| Compound | Space group | System | Functional | Remark | Result |
|---|---|---|---|---|---|
| KCuZrS3 | Cmcm | Cu vacancy, in the growth that favours it most | r2SCAN with HSE06 band edges | - | formation energy with the Fermi level at midgap -0.03 eV |
| baghdadite (Ca₃ZrSi₂O₉) | - | Nb_Zr | DFT-HSE06 | - | (+1/0) level relative to the valence band maximum 3.79 eV; donor ionization energy (+1/0) 2.55 eV; acceptor ionization energy (0/−1) 5.13 eV; (0/−1) level's depth below the conduction band minimum 1.21 eV; (−1/−2) level relative to the valence band maximum 6.18 eV; (−1/−2) level's depth below the conduction band minimum 0.15 eV |
| IrS₂ | No. 62 | Hᵢ, at the chemical potential limit most favorable to the defect | r2SCAN with HSE06 band edges | - | E_form at the VBM (q = +1) 0.28 eV; E_form at the VBM (q = -1) 1.82 eV |
| Sr2In3Bi3 | Pmmm | (001) surface, ending in half a plane of InBi over In | r2SCAN+rVV10 | - | surface energy 0.7 J/m² |
| luzonite-type In₀.₂₅Ga₀.₇₅As | - | v_Ga | r2SCAN+rVV10 with HSE06 band edges | - | (+1/−1) level relative to the valence band maximum 0.46 eV; (+1/−1) level's depth below the conduction band minimum 0.54 eV; (−1/−2) level relative to the valence band maximum 0.48 eV; (−1/−2) level's depth below the conduction band minimum 0.52 eV; (−2/−3) level relative to the valence band maximum 0.64 eV; (−2/−3) level's depth below the conduction band minimum 0.36 eV |
| Cu2GaAlO4 | P-3m1 | N on O's site, site 2d at 1/3 2/3 0.09 | r2SCAN with HSE06 band edges | further charges may be stable | number of unpaired electrons (q = 0) 1; number of unpaired electrons (q = -1) 0.00 |
| Bi₆ZnO₈(SO₄)₂ | No. 5 | (001) surface plane, top layer a half-occupied layer of O, then O, from the bulk band edges | DFT-r2SCAN | - | VBM depth below vacuum 7.2 eV |
| cubic CeO₂ | - | - | DFT-r2SCAN | - | distance between the nearest cerium and oxygen atoms 2.35 Å |
| ordered Ge₀.₁₂₅Si₀.₈₇₅ | No. 215 | (110) surface plane, top layer GeSi₃, then 4 Si, from the bulk band edges | DFT-HSE06 | - | EA 4.4 eV |
| Ca₂PdGa | No. 160 | - | r2SCAN+rVV10 | - | cell volume per atom 29 Å³/atom |
| C₁₈H₁₂Lu₂O₁₄ | No. 2 | v_O, Wyckoff position 2i (0.36, 0.55, 0.33), chemical potentials set by the decomposition products | r2SCAN+rVV10 with HSE06 band edges | - | formation energy with the Fermi level at midgap 1.83 eV |
| MgCo₂S₄ | No. 227 | (111) surface plane, top layer a half-occupied layer of Co, then Mg | DFT-r2SCAN | - | work function 3.9 eV |
| CaCu₂O₄ | No. 88 | Li_Ca, in equilibrium with the competing phases the host would decompose into | r2SCAN with HSE06 band edges | - | E_form at the VBM (q = +1) 2.34 eV; E_form at the VBM (q = -1) 3.75 eV |
| orthorhombic Bi2Se3 | Pnma | O on Se's site, site 4c at 0.22 0.25 0.3, in the growth that favours it most | r2SCAN+rVV10 with HSE06 band edges | - | formation energy with the Fermi level at midgap 0.68 eV |
| NbS₄ | No. 15 | (101̄) surface plane, top layer S, then 2 S and S | r2SCAN+rVV10 | - | outward relaxation of surface S atoms relative to the slab center 0.06 Å |
| ordered Ba₀.₂₅Sr₀.₇₅F₂ | No. 221 | Hᵢ | DD-RSH-CAM | - | (+1/−1) level relative to the valence band maximum 8.43 eV; (+1/−1) level's depth below the conduction band minimum 4.05 eV |